First-principles data

| Formula | Symmetry | Method | Result |
|---|---|---|---|
| IrZn4 | I4/m | r²SCAN | minimum Zn–Zn interatomic distance 2.63 Å; NN Ir–Zn separation 2.66 Å |
| Zr6MoCo5 | Cmmm | r²SCAN | NN Zr–Co separation 2.77 Å; NN Zr–Mo separation 2.81 Å |
| Li6Gd2UN6 | P-31m | r²SCAN | NN Li–N separation 2.07 Å; NN U–N separation 2.23 Å; NN Gd–N separation 2.44 Å |
| monoclinic BSeCl | C2/m | r2SCAN+rVV10 | NN B–Cl separation 1.73 Å; NN B–Se separation 1.97 Å |